DFT results

Sc4PdPt3Sb4 (scandium palladium platinum antimonide) (No. 215) was studied in DFT-PBE, where its electron effective mass equals 0.97 m_e. Pb3S2Se (No. 12) was studied in PW91 (remark: doubtful), where its electron effective mass equals 0.14 m_e. In2Al3Ga3As8 (C2) was studied in DFT-PBEsol, where its electron effective mass equals 0.05 m_e. Within DFT-PBEsol, a 2D sheet of WMoSeSTe2 is found to have an electron effective mass of 0.54 m_e. Within GLLB-SC, a 2D sheet of CdI2-type MgI2 (layer count 2) is found to have an electron effective mass of 0.39 m_e. Cs2Pb2ICl3Br2 (Fmmm) was studied in PBE+D3, where its electron effective mass equals 0.21 m_e. Within PBEsol+D3(BJ), NaLiMg2F6 (Amm2) is found to have an electron effective mass of 0.57 m_e. Within DFT-PBE, ordered Cd0.8Zn0.2Te (No. 44) is found to have an electron effective mass of 0.06 m_e. A 2D sheet of Bi2Te3 (bismuth telluride) (No. 166) (layer count 2) was studied in revPBE+D3(BJ), where its electron effective mass equals 0.09 m_e. A 2D sheet of Bi4Sb2S9 was studied in DFT (r2SCAN), where its electron effective mass equals 0.17 m_e. GeSnSi2O8 (No. 10) was studied in DFT-PBEsol, where its electron effective mass equals 0.30 m_e. Within revPBE, InGaScAlO6 (Cm) is found to have an electron effective mass of 0.33 m_e. ordered Hf0.25Zr0.75O2 (No. 38) was studied in DFT-PBE, where its electron effective mass equals 0.81 m_e. Within BLYP+D3, CsRbMg2Br3I3 (No. 187) is found to have an electron effective mass of 0.29 m_e. Within DFT-PBEsol, CdAl2O4 (Cmcm) is found to have an electron effective mass of 0.29 m_e. Ga3Al2BP6 (Cm) was studied in DFT-PBE, where its electron effective mass equals 0.34 m_e. Within GLLB-SC, Tl3AsSeS2 (No. 8) is found to have an electron effective mass of 0.74 m_e. Cs2InBiBrCl5 (No. 107) was studied in DFT-PBE, where its electron effective mass equals 0.29 m_e. In2HfSiO7 (Cm) was studied in DFT-PBEsol, where its electron effective mass equals 0.41 m_e. SnGe3Si4C8 (No. 160) was studied in DFT-PBEsol, where its electron effective mass equals 0.33 m_e. Within DFT-PBE, Mg3Cd3S3Te2Se (No. 157) is found to have an electron effective mass of 0.15 m_e. Within DFT-PBE, Sc2AlGaO6 (scandium aluminum gallium oxide) (No. 146) is found to have an electron effective mass of 0.76 m_e. CaTiO3 (R-3) was studied in DFT-PBEsol (remark: doubtful), where its electron effective mass equals 2.66 m_e. Within revPBE, BaPb2Ti3O9 (P3m1) is found to have an electron effective mass of 1.85 m_e. Within rev-vdW-DF2, a 2D sheet of WSeTe (No. 186) (layer count 2) (remark: doubtful) is found to have an electron effective mass of 0.54 m_e. Within rev-vdW-DF2, MgScSe2I (No. 119) (remark: doubtful) is found to have an electron effective mass of 0.60 m_e. CsK3S6 (Cm) was studied in DFT-PBEsol, where its electron effective mass equals 0.62 m_e. Li3VO4 (lithium vanadium oxide) (No. 31) was studied in PBE+U (remark: doubtful), where its electron effective mass equals 7.37 m_e. Within DFT-PBEsol, ScInSi2O7 (C2) is found to have an electron effective mass of 0.52 m_e. Within DFT (LDA), a sheet of 1T-HfS2 (P-3m1) (2 layers) is found to have an electron effective mass of 0.42 m_e. Within DFT-PBE, ordered Sc0.8In0.2N (No. 87) is found to have an electron effective mass of 0.56 m_e. 2H-WSSe (P63mc) was studied in DFT-PBE, where its electron effective mass equals 0.47 m_e.